Q: What does PET-MAD-S 1.6 (machine-learned potential) give for AlZnSc₂ (P4/mmm, no. 123)?
A: The lowest optical phonon at the zone centre (negative if imaginary) is 148.2 cm⁻¹.

Q: What does GGA-PBEsol give for CuAg₂Co₂ (R3m, no. 160)?
A: The lowest optical phonon at the zone centre (negative if imaginary) is 56.80 cm⁻¹.

Q: What does PET-OMAD-S (machine-learned potential) give for CuSc₂Mg₂ (I4/mmm, no. 139)?
A: The lowest optical phonon at the zone centre (negative if imaginary) is 121.8 cm⁻¹.

Task: estimate the GGA-PBEsol result for Ga₂Ni₄La₂Ca (C2/m, no. 12).
Answer: lowest optical phonon at the zone centre (negative if imaginary) 68.02 cm⁻¹